Simulation summary

Q: What does binary-encounter-Bethe (BEB) theory on Hartree-Fock orbitals with an ωB97M-V threshold give for gaseous Mo(C4H6) (name: (butadiene)molybdenum) (remark: not checked against measurements; Hartree-Fock's electronic state may differ from DFT's; a ground state's spin is unsure)?
A: The σ_ion (total, electron impact, 8 eV) is 0.380 Å², the σ_ion (total, electron impact, 10 eV) is 1.50 Å², the σ_ion (total, electron impact, 12 eV) is 2.95 Å², the σ_ion (total, electron impact, 15 eV) is 5.21 Å², the σ_ion (total, electron impact, 20 eV) is 8.80 Å² and the σ_ion (total, electron impact, 30 eV) is 13.4 Å².

Task: estimate the binary-encounter-Bethe (BEB) theory on Hartree-Fock orbitals with an ωB97M-V threshold result for gaseous ZrMeCl (name: chloro(methyl)zirconium) (remark: not checked against measurements; its ionization threshold is unsure; Hartree-Fock's electronic state may differ from DFT's; a ground state's spin is unsure).
Answer: σ_ion (total, electron impact, 8 eV) 0.277 Å², σ_ion (total, electron impact, 10 eV) 0.826 Å², σ_ion (total, electron impact, 12 eV) 1.52 Å², σ_ion (total, electron impact, 15 eV) 3.16 Å², σ_ion (total, electron impact, 20 eV) 5.99 Å² and σ_ion (total, electron impact, 30 eV) 9.21 Å²

Task: estimate the binary-encounter-Bethe (BEB) theory on Hartree-Fock orbitals with an ωB97M-V threshold result for gaseous ZrCl2(NEtMe) (name: dichloro(ethylmethylamido)zirconium) (remark: not checked against measurements; Hartree-Fock's electronic state may differ from DFT's).
Answer: σ_ion (total, electron impact, 8 eV) 0.185 Å², σ_ion (total, electron impact, 10 eV) 0.516 Å², σ_ion (total, electron impact, 12 eV) 1.01 Å², σ_ion (total, electron impact, 15 eV) 3.07 Å², σ_ion (total, electron impact, 20 eV) 7.68 Å² and σ_ion (total, electron impact, 30 eV) 14.1 Å²

Task: estimate the binary-encounter-Bethe (BEB) theory on Hartree-Fock orbitals with an ωB97M-V threshold result for gaseous AlCl2(PH3) (name: dichloro(phosphine)aluminium) (remark: not checked against measurements).
Answer: σ_ion (total, electron impact, 8 eV) 0.165 Å², σ_ion (total, electron impact, 10 eV) 0.625 Å², σ_ion (total, electron impact, 12 eV) 1.06 Å², σ_ion (total, electron impact, 15 eV) 2.90 Å², σ_ion (total, electron impact, 20 eV) 6.39 Å² and σ_ion (total, electron impact, 30 eV) 10.8 Å²

Task: estimate the binary-encounter-Bethe (BEB) theory on Hartree-Fock orbitals with an ωB97M-V threshold result for gaseous Ir(EtCp)(cod) (name: (1,5-cyclooctadiene)(ethylcyclopentadienyl)iridium) (remark: not checked against measurements; Hartree-Fock's electronic state may differ from DFT's).
Answer: σ_ion (total, electron impact, 8 eV) 0.262 Å², σ_ion (total, electron impact, 10 eV) 1.06 Å², σ_ion (total, electron impact, 12 eV) 2.90 Å², σ_ion (total, electron impact, 15 eV) 6.93 Å², σ_ion (total, electron impact, 20 eV) 15.5 Å² and σ_ion (total, electron impact, 30 eV) 28.3 Å²

Task: estimate the binary-encounter-Bethe (BEB) theory on Hartree-Fock orbitals with an ωB97M-V threshold result for gaseous SiH(NMe2)3 (name: tris(dimethylamino)silane (3DMAS)) (remark: not checked against measurements).
Answer: σ_ion (total, electron impact, 8 eV) 0.0383 Å², σ_ion (total, electron impact, 10 eV) 0.508 Å², σ_ion (total, electron impact, 12 eV) 1.37 Å², σ_ion (total, electron impact, 15 eV) 3.25 Å², σ_ion (total, electron impact, 20 eV) 8.68 Å² and σ_ion (total, electron impact, 30 eV) 17.2 Å²

Task: estimate the binary-encounter-Bethe (BEB) theory on Hartree-Fock orbitals with an ωB97M-V threshold result for gaseous Mo(OH) (name: hydroxomolybdenum) (remark: not checked against measurements; Hartree-Fock's electronic state may differ from DFT's).
Answer: σ_ion (total, electron impact, 8 eV) 0.0980 Å², σ_ion (total, electron impact, 10 eV) 0.508 Å², σ_ion (total, electron impact, 12 eV) 1.14 Å², σ_ion (total, electron impact, 15 eV) 2.24 Å², σ_ion (total, electron impact, 20 eV) 3.86 Å² and σ_ion (total, electron impact, 30 eV) 5.79 Å²

Q: What does binary-encounter-Bethe (BEB) theory on Hartree-Fock orbitals with an ωB97M-V threshold give for gaseous BMe2(AsH3) (name: (arsine)dimethylboron) (remark: not checked against measurements)?
A: The σ_ion (total, electron impact, 8 eV) is 0.777 Å², the σ_ion (total, electron impact, 10 eV) is 1.34 Å², the σ_ion (total, electron impact, 12 eV) is 1.81 Å², the σ_ion (total, electron impact, 15 eV) is 3.07 Å², the σ_ion (total, electron impact, 20 eV) is 6.32 Å² and the σ_ion (total, electron impact, 30 eV) is 10.5 Å².

Task: estimate the binary-encounter-Bethe (BEB) theory on Hartree-Fock orbitals with an ωB97M-V threshold result for gaseous PS (name: phosphorus monosulfide) (remark: not checked against measurements).
Answer: σ_ion (total, electron impact, 8 eV) 0.00993 Å², σ_ion (total, electron impact, 10 eV) 0.326 Å², σ_ion (total, electron impact, 12 eV) 0.717 Å², σ_ion (total, electron impact, 15 eV) 1.96 Å², σ_ion (total, electron impact, 20 eV) 3.77 Å² and σ_ion (total, electron impact, 30 eV) 5.92 Å²

Q: What does binary-encounter-Bethe (BEB) theory on Hartree-Fock orbitals with an ωB97M-V threshold give for gaseous Ru(cod)(CO) (name: carbonyl(1,5-cyclooctadiene)ruthenium) (remark: not checked against measurements; Hartree-Fock's electronic state may differ from DFT's)?
A: The σ_ion (total, electron impact, 8 eV) is 0.304 Å², the σ_ion (total, electron impact, 10 eV) is 1.09 Å², the σ_ion (total, electron impact, 12 eV) is 2.60 Å², the σ_ion (total, electron impact, 15 eV) is 5.44 Å², the σ_ion (total, electron impact, 20 eV) is 11.0 Å² and the σ_ion (total, electron impact, 30 eV) is 19.6 Å².

Q: What does binary-encounter-Bethe (BEB) theory on Hartree-Fock orbitals with an ωB97M-V threshold give for gaseous W(CO)2 (name: dicarbonyltungsten) (remark: not checked against measurements; Hartree-Fock's electronic state may differ from DFT's)?
A: The σ_ion (total, electron impact, 8 eV) is 0.0715 Å², the σ_ion (total, electron impact, 10 eV) is 0.787 Å², the σ_ion (total, electron impact, 12 eV) is 1.80 Å², the σ_ion (total, electron impact, 15 eV) is 3.06 Å², the σ_ion (total, electron impact, 20 eV) is 5.17 Å² and the σ_ion (total, electron impact, 30 eV) is 8.41 Å².

Task: estimate the binary-encounter-Bethe (BEB) theory on Hartree-Fock orbitals with an ωB97M-V threshold result for gaseous TaBr4 (name: tantalum tetrabromide) (remark: not checked against measurements; Hartree-Fock's electronic state may differ from DFT's).
Answer: σ_ion (total, electron impact, 8 eV) 0.0755 Å², σ_ion (total, electron impact, 10 eV) 0.330 Å², σ_ion (total, electron impact, 12 eV) 0.687 Å², σ_ion (total, electron impact, 15 eV) 3.34 Å², σ_ion (total, electron impact, 20 eV) 8.53 Å² and σ_ion (total, electron impact, 30 eV) 14.5 Å²

Task: estimate the binary-encounter-Bethe (BEB) theory on Hartree-Fock orbitals with an ωB97M-V threshold result for gaseous IrCp(CO) (name: carbonyl(cyclopentadienyl)iridium) (remark: not checked against measurements; Hartree-Fock's electronic state may differ from DFT's; a ground state's spin is unsure).
Answer: σ_ion (total, electron impact, 8 eV) 0.138 Å², σ_ion (total, electron impact, 10 eV) 0.728 Å², σ_ion (total, electron impact, 12 eV) 1.70 Å², σ_ion (total, electron impact, 15 eV) 3.48 Å², σ_ion (total, electron impact, 20 eV) 7.02 Å² and σ_ion (total, electron impact, 30 eV) 12.7 Å²

Q: What does binary-encounter-Bethe (BEB) theory on Hartree-Fock orbitals with an ωB97M-V threshold give for gaseous RhCp(C2Me2) (name: (2-butyne)(cyclopentadienyl)rhodium) (remark: not checked against measurements; Hartree-Fock's electronic state may differ from DFT's)?
A: The σ_ion (total, electron impact, 8 eV) is 0.0696 Å², the σ_ion (total, electron impact, 10 eV) is 0.832 Å², the σ_ion (total, electron impact, 12 eV) is 2.16 Å², the σ_ion (total, electron impact, 15 eV) is 4.62 Å², the σ_ion (total, electron impact, 20 eV) is 9.96 Å² and the σ_ion (total, electron impact, 30 eV) is 17.8 Å².

Q: What does binary-encounter-Bethe (BEB) theory on Hartree-Fock orbitals with an ωB97M-V threshold give for gaseous Mn2(CO)10 (name: dimanganese decacarbonyl) (remark: not checked against measurements; its ionization threshold is unsure; Hartree-Fock's electronic state may differ from DFT's)?
A: The σ_ion (total, electron impact, 8 eV) is 0.00811 Å², the σ_ion (total, electron impact, 10 eV) is 0.358 Å², the σ_ion (total, electron impact, 12 eV) is 0.785 Å², the σ_ion (total, electron impact, 15 eV) is 1.86 Å², the σ_ion (total, electron impact, 20 eV) is 5.00 Å² and the σ_ion (total, electron impact, 30 eV) is 14.3 Å².

Q: What does binary-encounter-Bethe (BEB) theory on Hartree-Fock orbitals with an ωB97M-V threshold give for gaseous BCl2(OH2) (name: aquadichloroboron) (remark: not checked against measurements)?
A: The σ_ion (total, electron impact, 8 eV) is 0.125 Å², the σ_ion (total, electron impact, 10 eV) is 0.435 Å², the σ_ion (total, electron impact, 12 eV) is 0.718 Å², the σ_ion (total, electron impact, 15 eV) is 1.91 Å², the σ_ion (total, electron impact, 20 eV) is 4.25 Å² and the σ_ion (total, electron impact, 30 eV) is 7.47 Å².

Q: What does binary-encounter-Bethe (BEB) theory on Hartree-Fock orbitals with an ωB97M-V threshold give for gaseous Nb(NH2)4 (name: tetraamidoniobium) (remark: not checked against measurements; Hartree-Fock's electronic state may differ from DFT's)?
A: The σ_ion (total, electron impact, 8 eV) is 0.226 Å², the σ_ion (total, electron impact, 10 eV) is 0.491 Å², the σ_ion (total, electron impact, 12 eV) is 1.35 Å², the σ_ion (total, electron impact, 15 eV) is 2.98 Å², the σ_ion (total, electron impact, 20 eV) is 6.22 Å² and the σ_ion (total, electron impact, 30 eV) is 10.7 Å².

Q: What does binary-encounter-Bethe (BEB) theory on Hartree-Fock orbitals with an ωB97M-V threshold give for gaseous Si(SiH3) (name: (silyl)silicon) (remark: not checked against measurements)?
A: The σ_ion (total, electron impact, 8 eV) is 0.0842 Å², the σ_ion (total, electron impact, 10 eV) is 0.697 Å², the σ_ion (total, electron impact, 12 eV) is 1.57 Å², the σ_ion (total, electron impact, 15 eV) is 2.96 Å², the σ_ion (total, electron impact, 20 eV) is 5.20 Å² and the σ_ion (total, electron impact, 30 eV) is 7.78 Å².

Q: What does binary-encounter-Bethe (BEB) theory on Hartree-Fock orbitals with an ωB97M-V threshold give for gaseous Mo(NtBu)Me (name: (tert-butylimido)(methyl)molybdenum) (remark: not checked against measurements; Hartree-Fock's electronic state may differ from DFT's)?
A: The σ_ion (total, electron impact, 8 eV) is 0.118 Å², the σ_ion (total, electron impact, 10 eV) is 0.541 Å², the σ_ion (total, electron impact, 12 eV) is 1.36 Å², the σ_ion (total, electron impact, 15 eV) is 3.31 Å², the σ_ion (total, electron impact, 20 eV) is 7.87 Å² and the σ_ion (total, electron impact, 30 eV) is 14.3 Å².

Q: What does binary-encounter-Bethe (BEB) theory on Hartree-Fock orbitals with an ωB97M-V threshold give for gaseous Cu(NHMe) (name: (methylamido)copper) (remark: not checked against measurements; Hartree-Fock's electronic state may differ from DFT's)?
A: The σ_ion (total, electron impact, 8 eV) is 0.0859 Å², the σ_ion (total, electron impact, 10 eV) is 0.471 Å², the σ_ion (total, electron impact, 12 eV) is 0.954 Å², the σ_ion (total, electron impact, 15 eV) is 1.74 Å², the σ_ion (total, electron impact, 20 eV) is 3.36 Å² and the σ_ion (total, electron impact, 30 eV) is 5.66 Å².

Q: What does binary-encounter-Bethe (BEB) theory on Hartree-Fock orbitals with an ωB97M-V threshold give for gaseous InMe(OH) (name: hydroxo(methyl)indium) (remark: not checked against measurements)?
A: The σ_ion (total, electron impact, 8 eV) is 0.0536 Å², the σ_ion (total, electron impact, 10 eV) is 0.355 Å², the σ_ion (total, electron impact, 12 eV) is 0.726 Å², the σ_ion (total, electron impact, 15 eV) is 1.59 Å², the σ_ion (total, electron impact, 20 eV) is 3.45 Å² and the σ_ion (total, electron impact, 30 eV) is 5.95 Å².

Q: What does binary-encounter-Bethe (BEB) theory on Hartree-Fock orbitals with an ωB97M-V threshold give for gaseous Mo(CO)4(CNMe) (name: tetracarbonyl(methyl isocyanide)molybdenum) (remark: not checked against measurements; Hartree-Fock's electronic state may differ from DFT's)?
A: The σ_ion (total, electron impact, 8 eV) is 0.295 Å², the σ_ion (total, electron impact, 10 eV) is 1.51 Å², the σ_ion (total, electron impact, 12 eV) is 2.64 Å², the σ_ion (total, electron impact, 15 eV) is 4.09 Å², the σ_ion (total, electron impact, 20 eV) is 7.63 Å² and the σ_ion (total, electron impact, 30 eV) is 14.3 Å².

Q: What does binary-encounter-Bethe (BEB) theory on Hartree-Fock orbitals with an ωB97M-V threshold give for gaseous Ti(OiPr) (name: isopropoxotitanium) (remark: not checked against measurements; Hartree-Fock's electronic state may differ from DFT's; a ground state's spin is unsure)?
A: The σ_ion (total, electron impact, 8 eV) is 0.762 Å², the σ_ion (total, electron impact, 10 eV) is 1.46 Å², the σ_ion (total, electron impact, 12 eV) is 2.19 Å², the σ_ion (total, electron impact, 15 eV) is 3.56 Å², the σ_ion (total, electron impact, 20 eV) is 6.35 Å² and the σ_ion (total, electron impact, 30 eV) is 10.2 Å².

Task: estimate the binary-encounter-Bethe (BEB) theory on Hartree-Fock orbitals with an ωB97M-V threshold result for gaseous MoCp2(OH) (name: bis(cyclopentadienyl)(hydroxo)molybdenum) (remark: not checked against measurements; Hartree-Fock's electronic state may differ from DFT's).
Answer: σ_ion (total, electron impact, 8 eV) 0.474 Å², σ_ion (total, electron impact, 10 eV) 1.34 Å², σ_ion (total, electron impact, 12 eV) 3.05 Å², σ_ion (total, electron impact, 15 eV) 5.77 Å², σ_ion (total, electron impact, 20 eV) 11.4 Å² and σ_ion (total, electron impact, 30 eV) 19.9 Å²